DFT results

OH adlayer on the Al/Ni-terminated NiAl(110) surface, 0.94 nm² cell | RPBE//rev-vdW-DF2 (remark: not checked against measurements) | adsorbate formation energy averaged over the layer, 1.1 nm⁻², with chemical potentials set by H₂O(g) and H₂(g) -0.25 eV
atomic I adlayer on Si-terminated Mo₅Si₃(110), 1.01 nm² cell | rev-vdW-DF2 (remark: not checked against measurements) | average formation energy per adsorbate at a coverage of 1.0 nm⁻², relative to gas-phase I2 -1.98 eV | average formation energy per adsorbate at a coverage of 2.0 nm⁻², relative to gas-phase I2 -1.96 eV | average formation energy per adsorbate at a coverage of 3.0 nm⁻², relative to gas-phase I2 -1.93 eV | average formation energy per adsorbate at a coverage of 4.0 nm⁻², relative to gas-phase I2 -1.76 eV | average formation energy per adsorbate at a coverage of 5.0 nm⁻², relative to gas-phase I2 -1.66 eV | average formation energy per adsorbate at a coverage of 6.0 nm⁻², relative to gas-phase I2 -1.58 eV
NH adlayer on Si-terminated NiSi₂(111), 1.15 nm² cell | rev-vdW-DF2 (remark: not checked against measurements; the surface itself rearranges; at best metastable in rev-vdW-DF2; lies above a mixture of thinner and denser layers in rev-vdW-DF2) | adsorbate formation energy averaged over the layer, 11.3 nm⁻², with chemical potentials set by NH₃(g) and H₂(g) 0.20 eV
adlayer of iPr-amd on Ni/Si-terminated NiSi(010) (axes b < a < c), 1.73 nm² cell, iPr-amd: N,N'-diisopropylacetamidinate | optB88-vdW//rev-vdW-DF2 (remark: not checked against measurements) | average formation energy per adsorbate at a coverage of 0.6 nm⁻², relative to gas-phase CH₄, NH₃ and H₂ 4.27 eV | average formation energy per adsorbate at a coverage of 1.2 nm⁻², relative to gas-phase CH₄, NH₃ and H₂ 4.36 eV | average formation energy per adsorbate at a coverage of 1.7 nm⁻², relative to gas-phase CH₄, NH₃ and H₂ 4.65 eV